Calculated properties

We ran HSE06 on r2SCAN geometries on an O atom (bonded to 1 In and 3 Zn; 3.04 Å from the defect) at an O vacancy (charge +2; the missing O was bonded to 1 Ga and 2 Zn; nearest metals Ga at 2.5 Å, Zn at 2.8 Å, Zn at 2.9 Å, In at 3.0 Å and Ga at 3.7 Å) in low-density a-InGaZnO4 model with ρ = 4.75 g·cm⁻³ (remark: such values missed their lab check; a learned potential made the glass) and found that its C_Q (e²qQ/h) of ¹⁷O is -2.82 MHz.